Calculated properties

DFT (PBEsol) gives tetragonal HfAl2ZnN4 (I-42m) (remark: doubtful) a direction-averaged hole mass mh (harmonic mean) of 2.070 m_0.
DFT (PBEsol) predicts that AgMgInTe3 (Cm) (remark: doubtful) has a direction-averaged hole mass mh (harmonic mean) of 0.167 m_0.
r2SCAN meta-GGA gives tetragonal Bi4Mg4Na2KCs (I4mm) (remark: doubtful) a direction-averaged hole mass mh (harmonic mean) of 0.452 m_0.
DFT-LDA gives cinnabar-type HgO (uniaxial [11-20] strain of -1%) (remark: doubtful) a direction-averaged hole mass mh (harmonic mean) of 1.772 m_0.
DFT (PBEsol) gives tetragonal Zn3MgSe4 (P-4m2) a direction-averaged hole mass mh (harmonic mean) of 0.284 m_0, a shear modulus (VRH average) of 23.91 GPa, an aggregate Young's modulus Y (VRH) of 63.39 GPa, a C11 of 101.0 GPa and a C12 of 30.10 GPa.
TASK gives monoclinic CdCs2AsH (P2_1/m) (remark: doubtful) a direction-averaged hole mass mh (harmonic mean) of 2.932 m_0.
DFT (PBEsol) gives monoclinic V2TiSrO8 (C2/m) a direction-averaged hole mass mh (harmonic mean) of 2.145 m_0 and a relative total energy (P-3m1 phase taken as zero) of -9.92 meV/atom.
r2SCAN meta-GGA gives trigonal CdCuNaS2 (P3m1) (at p = 1.5 GPa) (remark: doubtful) a direction-averaged hole mass mh (harmonic mean) of 0.352 m_0.
DFT (PBEsol) gives triclinic Ti7HfO16 (P1) (uniaxial [001] strain of +1%) a direction-averaged hole mass mh (harmonic mean) of 1.518 m_0, an energy relative to the unstrained structure of 0.497 meV/atom and a uniaxial stress σ (positive in tension) of 1.667 GPa.
DFT-LDA gives monoclinic Si (C2/m) (+3.6% biaxial strain parallel to (010), zero out-of-plane strain) a direction-averaged hole mass mh (harmonic mean) of 0.245 m_0, an energy relative to the unstrained structure of 33.73 meV/atom and a mean in-plane normal stress in the tension-positive convention of 6.854 GPa. As measured, unstrained Si (phase not stated) has a hole mass of 0.16 m_e (lowest hole mass).
rev-vdW-DF2 predicts that AgNCO (P21/m) has a direction-averaged hole mass mh (harmonic mean) of 1.494 m_0.
DFT-LDA gives triclinic C20H20S2 (P-1) (at p = 2 GPa) (remark: doubtful) a direction-averaged hole mass mh (harmonic mean) of 2.059 m_0.
BEEF-vdW gives rhombohedral SnCr2MnO6 (R3) (remark: doubtful) a direction-averaged hole mass mh (harmonic mean) of 3.345 m_0.
rVV10 predicts that C10H12O8 (P-1) (at 4.5 GPa) has a direction-averaged hole mass mh (harmonic mean) of 3.447 m_0.
r2SCAN meta-GGA gives tetragonal Pb4CdS5 (I4/mmm) (uniaxial [100] strain of -2%) a direction-averaged hole mass mh (harmonic mean) of 0.248 m_0, an energy relative to the unstrained structure of 2.150 meV/atom and a uniaxial stress σ (positive in tension) of -1.278 GPa.
DFT (PBEsol) gives In3GaTa4O16 (C2) a direction-averaged hole mass mh (harmonic mean) of 2.191 m_0.